Computed values

rev-vdW-DF2 run on a 4-atom Al cluster on α-cristobalite SiO2(101) with 2.4 OSiMe3 and 2.4 OH per nm², lowest form found, unreacted with the surface (remark: the same calculation in r2SCAN+rVV10 missed its lab check; may include a change of the surface itself; an atom lies within the surface; rests on an intact structure that is metastable against reacting with the surface) finished: per-atom energy with the bulk metal as zero = 1.64 eV, Eb/n relative to isolated gas-phase atoms (positive = bound) = 1.71 eV, reaction energy for dissociation into adsorbed fragments of 2 and 2 atoms = 2.55 eV
ωB97M-V/C-PCM//B3LYP-D4 run on breaking of the silicon-silicon bond in SiHF₂-SiH₃ (a molecular model of silicon) by the NH₂O⁻ ion in water, explicit solvation by 3 further H2O, 1 mol dm⁻³ etchant, by an associative mechanism (remark: this method missed its lab check) finished: relative free energy of the product complex (PC) at 25 °C, with the sum of the isolated reactants set to zero = -177.0 kJ/mol
r2SCAN+rVV10 run on clean GaAs(001)-c(4×4)β, reaction NH3(g) → NH2* + H* (dissociative adsorption) at the two atoms of one dimer (bare As and bare As), the dimer is the middle one of its block, 1.28 nm² cell (remark: not checked against measurements) finished: E_ads of the unreacted molecule (negative = bound) = -0.30 eV
optB86b-vdW on r2SCAN geometries run on titanium silicide TiSi₂ (#70), vacancy-assisted Cd migration, Si-site substitutional–vacancy pair, vacancy also on the Si site, a shortest and c longest axis (remark: the same calculation in r2SCAN missed its lab check) finished: extrinsic diffusion activation energy (fixed vacancy concentration) = 0.40 eV
DFT-HSE06 run on ordered Hf₀.₅Zr₀.₅O₂ (#7), Va_Hf–W_Hf, polar orthorhombic phase, Hf and Zr in alternate (001) planes, charge -3, spin 1/2, about C1 symmetry, nucleus: O with 1 W at 2.07 Å, 2 Zr at 2.16 to 2.35 Å and 1 Hf at 2.29 Å, 2.07 Å from the atom with the most spin finished: isotropic hyperfine interaction with the oxygen-17 nucleus = 1.07 MHz, anisotropic part b of the ¹⁷O hyperfine interaction (A∥ = a_iso + 2b) = -4.87 MHz, ¹⁷O CQ = -2.09 MHz, nuclear quadrupole coupling asymmetry η = 0.78, spin density integrated over the atom's Voronoi cell = 0.039 electrons, l = 1 component of the spin population in the atom's PAW sphere = 0.011 electrons
ωB97M-V/SMD//B3LYP-D4 with 12 explicit outer waters run on the aqueous equilibrium [Ce(H2O)9]⁴⁺ + Br⁻ ⇌ [CeBr(H2O)8]³⁺ + H2O (remark: this method missed its lab check; the method's mean absolute error on like measurements is 2.5 log units) finished: log10 of the complex formation constant at 25 °C = -4.7, ΔG° of reaction at 25 °C = 26.9 kJ/mol
r2SCAN molecular dynamics run on initially bare MgO(100), with O replaced by 2 F at 11.4 per nm², recoil ejection of Mg from the surface, Mg atom 0.45 Å below the topmost atom, with 5 Mg-F bonds to the surface, recoil along the outward surface normal, 1.41 nm² cell, 0 K (remark: not checked against measurements) finished: threshold recoil energy Eth = 15.5 eV, recoil threshold in units of the frozen-atom removal energy = 1.11
r2SCAN ΔSCF on r2SCAN+rVV10 geometries run on bare Cu(111), O atom (bonded to C and Ti) of intact adsorbed Ti(OiPr)4, coverage 0.67 per nm² (remark: not checked against measurements) finished: initial-state part of the O 1s shift (relative to O bonded to C and Ti in gaseous Ti(OiPr)4, after adding the adsorbate-free surface's work function) = 2.58 eV
PBEsol + non-self-consistent spin-orbit coupling on rescaled r2SCAN geometries run on tantalum phosphide TaP (#109), freestanding 1.14 nm (001) film, asymmetric slab of 8 atomic layers, ordered N adlayer (9 atoms/nm²) on the Ta-terminated top surface, 300 K, transport along the higher-conductivity in-plane <100> direction (remark: not checked against measurements) finished: ballistic electrical conductance per unit transverse length = 6.02 G₀/nm, ballistic conductance per unit cross-sectional area = 0.411 ×10¹⁵ S/m², ballistic conductance per unit area normalised by its bulk value = 11.5, electrical conductivity normalized to the bulk value for the same constant relaxation time = 10.8
optB86b-vdW on r2SCAN geometries run on AuAl₂ intermetallic (#225), Sn_Al, chemical-potential range limited by precipitation of the pure elements or by vacancies forming spontaneously, without other compounds as competing phases (remark: not checked against measurements) finished: Sn impurity formation energy in the Au-rich limit, referenced to bulk Sn = 0.26 eV, Sn impurity formation energy in the Al-rich limit, referenced to bulk Sn = 0.92 eV
PBE0-D3(BJ)//ωB97X-D3(BJ) run on the gas-phase dissociative ionization e⁻ + Cr(CO)4(CNMe) → Cr(CO)3(CNMe) + CO⁺ + 2 e⁻, CNMe: methyl isocyanide finished: 0 K thermochemical limit for the reaction = 15.76 eV
DFT-r2SCAN run on amorphous Ga-Zn mixed oxide with a molar Ga-to-Zn ratio of 1:2, O atom (bonded to 4 Zn; 3.11 Å from the defect) at interstitial H (charge -1; as a hydroxyl; nearest metals Zn at 2.2 Å, Zn at 2.4 Å, Zn at 2.5 Å, Zn at 2.6 Å and Zn at 2.7 Å) (remark: such values missed their lab check; a learned potential made the glass; metals trap two of the electrons, and in HSE06 such forms are almost never as stable as charge +1; includes a lasting rearrangement of the glass) finished: ¹⁷O QCC (C_Q) = -1.43 MHz, asymmetry parameter of the nuclear quadrupole interaction = 0.31
rev-vdW-DF2 run on inward diffusion of F at the Al/Co-terminated CoAl(110) surface, the most weakly bound atom of an adsorbed layer of 4.4 F atoms/nm² (3 per cell), with the others left on the surface, from its most stable site up to 2.15 Å deep to that 2.15 to 4.3 Å deep (remark: not checked against measurements; a lower route may have been missed; the saddle leads to a state with a displaced host atom; not the effective barrier, as the route passes a lower minimum that would trap the atom) finished: ETS − EIS without zero-point energy = 0.11 eV
RPBE on r2SCAN geometries run on rhodium silicide RhSi (#62), vacancy-assisted La migration, Si-substitutional, in a pair with V_Si, axes chosen so that c > a > b, rich limits at Δμi = 0 or zero vacancy formation energy, whichever is reached first, without other compounds (remark: the same calculation in r2SCAN missed its lab check; may not be converged with the cell's size; diffusion in real samples may be far faster) finished: Rh-rich activation energy for diffusion via equilibrium vacancies = 1.33 eV, Si-rich activation energy for diffusion via equilibrium vacancies = 2.91 eV
r2SCAN+rVV10//rev-vdW-DF2 run on the reaction WOF4* → WOF3* + F* on Si-terminated tetragonal WSi2(112) precovered with 5.6 I per nm², 1.24 nm² cell (remark: the same calculation in rev-vdW-DF2 missed its lab check on clean surfaces' barriers; the surface itself rearranges; the layer has a lower arrangement that the search missed; the layer rearranges into a higher form than its reference, and a lower one may exist; may include a further rebuilding of the surface) finished: Ea from the adsorbed reactant = 1.06 eV
r2SCAN on HSE06 geometries run on 4H-SiC, Ag_Si, 4H polytype, charge +1, spin 1, on the hexagonal site of Si, about C1 symmetry, nucleus: Si with 4 C at 1.85 to 1.89 Å, 1.85 Å from the atom with the most spin finished: spin density integrated over the atom's Voronoi cell = 0.009 electrons
DFT-r2SCAN run on an In vacancy near the interface of HfO2 on In-terminated InAs(001), 1.0 Å into the InAs from interface 2, the lower cation-terminated (001) face of InAs against HfO2, at a site bonded to 2 As + 2 O (remark: one site in one model; one charge is only metastable; the defect moves or rebonds away from this site; includes a wider rearrangement of the stack; the same calculation in HSE06 missed its lab check) finished: -1/-2 CTL relative to the InAs VBM = 1.46 eV, -1/-3 CTL relative to the InAs VBM = 0.90 eV
harmonic transition-state theory on rev-vdW-DF2 run on reaction Rh(C2H4)2(acac)* → Rh(C2H4)(acac)* + C2H4* on Rh(111) precovered with 5.1 C2H5 per nm², 1.57 nm² cell, acac: acetylacetonate (remark: this method missed its lab check on clean surfaces' barriers; the barrier may be too high, as the path starts above the reactants' lowest state; no saddle, and the path may rise further; may be too fast, as any rise to the separated fragments isn't counted) finished: lg(k_fwd/s⁻¹) at 200 °C = -2.7, lg(k_fwd/s⁻¹) at 300 °C = -0.1, lg(k_fwd/s⁻¹) at 400 °C = 1.7, log₁₀ of the reaction probability per gas-surface collision at 300 °C, without blocking by the layer = -12.3
HISS run on O interstitial near the Al₂O₃/4H-SiC(0001) interface, 0.4 Å into the amorphous Al2O3 from interface 2, the C face, (000-1), of 4H-SiC against Al2O3, bonded to 3 Si at charge +2, bonded to 2 Al + 1 C at charge -2, Fermi level at the VBM of 4H-SiC, against O2 molecules (remark: one site in one model; not checked against measurements) finished: E_f (q = 0) = -1.64 eV
B3LYP-D4/C-PCM with no outer waters run on aqueous [Bi(NH₃)₃(H₂O)₅]³⁺ ion, distorted dodecahedral, singlet finished: harmonic frequency of the highest-energy normal mode = 3843 cm⁻¹
CCSD(T)//ωB97X-D3(BJ) run on electron-induced dipolar dissociation of gaseous Co(CO)₂(NO)(PH₃) into Co(CO)₂(PH₃)⁺ and NO⁻ (remark: not checked against measurements; some of this molecule's thresholds have a large triples correction) finished: 0 K thermochemical limit for the reaction = 8.93 eV
ωB97M-V/SMD//B3LYP-D4 run on first transition state in the aqueous cleavage of the In-P bond of In(OH)2(H2O)-PH2 (a cluster model of InP) by acetic acid, 3 further explicit waters, etchant at 1 mol/L, a path on which the metal first binds the new group; at this point: In-O forms finished: In-P Wiberg bond order (bond to the leaving group) = 0.95, intrinsic atomic orbital partial charge on the central indium atom = 1.35 e, intrinsic atomic orbital (IAO) charge of the departing phosphorus = -0.23 e, Wiberg bond order (WBO) of the forming indium–oxygen bond = 0.11
r2SCAN+rVV10 run on freestanding (001)-oriented monoclinic ZrO₂ (P21/c) thin film with a thickness of 6 cation layers, 2x1 cell, bare film, Ti-doped at 1 Zr sites, cell area 54 Å², dopants in the 2nd cation layer (remark: not checked against measurements) finished: mean change on doping in the bond vectors of cation layer 1, counted from the face near the dopants = 0.22 Å, mean change on doping in the bond vectors of cation layer 2, counted from the face near the dopants = 0.23 Å, mean change on doping in the bond vectors of cation layer 3, counted from the face near the dopants = 0.06 Å, mean change on doping in the bond vectors of cation layer 4, counted from the face near the dopants = 0.02 Å, mean change on doping in the bond vectors of cation layer 5, counted from the face near the dopants = 0.01 Å, mean change on doping in the bond vectors of cation layer 6, counted from the face near the dopants = 0.01 Å
HISS run on O vacancy near the interface of amorphous Al₂O₃ on the (001) surface of bixbyite In₂O₃, 0.0 Å into the amorphous Al2O3 from interface 2, at a site bonded to 2 Al + 2 In, Fermi level at the VBM of bixbyite In2O3, against O2 molecules (remark: one site in one model; a nearby site is lower; a lower state of another sort isn't counted; not checked against measurements) finished: E_f (q = +1) = 2.04 eV